1. MnPS3, atomically thin sheet, constrained to the MnPSe3 lattice: rSCAN E_vac − E_CBM 4.99 eV
2. SnScSbSe4, sheet: r²SCAN (remark: doubtful) E_vac − E_CBM 4.09 eV
3. Hf2TiS6, sheet, +0.5% biaxial strain in its plane: GGA-PBEsol E_vac − E_CBM 5.59 eV
4. copper molybdenum sulfide Cu2MoS4, atomically thin sheet: LDA E_vac − E_CBM 4.67 eV
5. BiSb3Te6, atomically thin sheet: revPBE E_vac − E_CBM 4.07 eV
6. GeSb2S2Te2, atomically thin sheet: rSCAN (remark: doubtful) E_vac − E_CBM 5.03 eV
7. GeYSbSe4, atomically thin sheet: GGA-PBEsol E_vac − E_CBM 4.65 eV
8. GaAsP2, atomically thin sheet, uniaxial ε = -0.75% along the shortest lattice translation: WC (remark: doubtful) E_vac − E_CBM 5.23 eV
9. lead bromide PbBr2, atomically thin sheet: RPBE E_vac − E_CBM 4.18 eV
10. InSbSeTe2, sheet: GGA-PBEsol (remark: doubtful) E_vac − E_CBM 4.34 eV
11. InBCO, atomically thin sheet: GGA-PBEsol (remark: doubtful) E_vac − E_CBM 6.62 eV
12. cobalt chromium chloride CoCrCl6, atomically thin sheet: GGA-PBEsol E_vac − E_CBM 5.33 eV
13. WSSe, sheet, +1% biaxial strain in its plane: GGA-PBEsol E_vac − E_CBM 3.80 eV
14. bismuth telluride Bi2Te3, atomically thin sheet: revPBE+D3(BJ) E_vac − E_CBM 4.15 eV
15. ordered Sn0.5Ge0.5SSe, atomically thin sheet: GGA-PBEsol E_vac − E_CBM 5.57 eV
16. GeS, atomically thin sheet, under an in-plane biaxial strain of -0.75%: RPBE E_vac − E_CBM 3.21 eV
17. Sb2SeTe2, sheet: LDA (remark: doubtful) E_vac − E_CBM 4.85 eV
18. Bi3SbTe6, atomically thin sheet: GGA-PBE E_vac − E_CBM 4.29 eV
19. CdI2, sheet: GGA-PBE E_vac − E_CBM 3.92 eV
20. BiSbTe3, atomically thin sheet, under an in-plane biaxial strain of +0.75%: PBE+D3 E_vac − E_CBM 3.80 eV
21. Al6TeSe3S2, sheet, on the lattice of Ga6TeSe3S2: HSE06@PBE (remark: doubtful) E_vac − E_CBM 3.65 eV
22. Sb2SSeTe, atomically thin sheet, under an in-plane biaxial strain of +3%: r²SCAN+D3(BJ) (remark: doubtful) E_vac − E_CBM 4.43 eV
23. ordered AlTe0.25Se0.5S0.25, atomically thin sheet: r²SCAN (remark: doubtful) E_vac − E_CBM 3.73 eV
24. GaSe, sheet, +0.5% uniaxial strain along a shortest lattice vector: GGA-PBE E_vac − E_CBM 4.04 eV
25. SnCdSSe, sheet: LDA (remark: doubtful) E_vac − E_CBM 4.03 eV
26. GeBiSbTe4, atomically thin sheet: HSE (remark: doubtful) E_vac − E_CBM 4.92 eV
27. InGaSe2, sheet: SCAN (remark: doubtful: the cell isn't fully relaxed) E_vac − E_CBM 4.41 eV
28. bismuth sulfide Bi2S3, atomically thin sheet: SCAN E_vac − E_CBM 4.47 eV
29. gallium sulfide GaS, atomically thin sheet, uniaxial ε = -1.6% along the shortest lattice translation: HSE06@PBE E_vac − E_CBM 3.31 eV
30. indium sulfide InS, atomically thin sheet, constrained to the InSe lattice: HSE06@PBE E_vac − E_CBM 3.66 eV
31. Sn3PbS2Se2, atomically thin sheet, under an in-plane biaxial strain of +4.5%: r²SCAN (remark: doubtful) E_vac − E_CBM 3.15 eV
32. ordered W0.5Mo0.5Se2, atomically thin sheet, under an in-plane biaxial strain of -1%: GGA-PBE E_vac − E_CBM 3.68 eV